With r2SCAN+rVV10, we obtain for SrCdGeSe₄ in Ama2 a minimum germanium–selenium bond distance d_min of 2.33 angstrom, a minimum cadmium–selenium bond distance d_min of 2.58 angstrom and a minimum strontium–selenium bond distance d_min of 3.16 angstrom.